Simulation summary

When Rb2MgGeCl6 [R-3] is calculated with a symmetry test for piezoelectricity, the largest harvesting figure e31,f²/ε is 0.0 GPa, the hydrostatic piezoelectric coefficient is 0.0 pC/N, the largest piezoelectric shear coefficient is 0.0 pC/N and the largest coupling of a shear thickness vibration is 0.0 %.
We ran a symmetry test for piezoelectricity on K₂O₃Si [Cmcm, orthorhombic] and found that its largest harvesting figure e31,f²/ε is 0.0 GPa, its hydrostatic piezoelectric coefficient is 0.0 pC/N, its largest piezoelectric shear coefficient is 0.0 pC/N and its largest coupling of a shear thickness vibration is 0.0 %.
We ran a symmetry test for piezoelectricity on Cl₂CsLi [P4/nmm, tetragonal] and found that its largest harvesting figure e31,f²/ε is 0.0 GPa, its hydrostatic piezoelectric coefficient is 0.0 pC/N, its largest piezoelectric shear coefficient is 0.0 pC/N and its largest coupling of a shear thickness vibration is 0.0 %.
We ran a symmetry test for piezoelectricity on BaMgH4 [Cmcm] and found that its largest harvesting figure e31,f²/ε is 0.0 GPa, its hydrostatic piezoelectric coefficient is 0.0 pC/N, its largest piezoelectric shear coefficient is 0.0 pC/N and its largest coupling of a shear thickness vibration is 0.0 %.
We ran r2SCAN on Br₃LiSn [R3c, rhombohedral] and found that its largest harvesting figure e31,f²/ε is 4.4 GPa.
We ran a symmetry test for piezoelectricity on O₅SZr [P4/nmm, tetragonal] and found that its largest harvesting figure e31,f²/ε is 0.0 GPa, its hydrostatic piezoelectric coefficient is 0.0 pC/N, its largest piezoelectric shear coefficient is 0.0 pC/N and its largest coupling of a shear thickness vibration is 0.0 %.
We ran a symmetry test for piezoelectricity on B₂O₆RbV [P2₁/c, monoclinic] and found that its largest harvesting figure e31,f²/ε is 0.0 GPa, its hydrostatic piezoelectric coefficient is 0.0 pC/N, its largest piezoelectric shear coefficient is 0.0 pC/N and its largest coupling of a shear thickness vibration is 0.0 %.
We ran a symmetry test for piezoelectricity on delafossite CuO₂Sc [R3̄m, rhombohedral] and found that its largest harvesting figure e31,f²/ε is 0.0 GPa, its hydrostatic piezoelectric coefficient is 0.0 pC/N, its largest piezoelectric shear coefficient is 0.0 pC/N and its largest coupling of a shear thickness vibration is 0.0 %.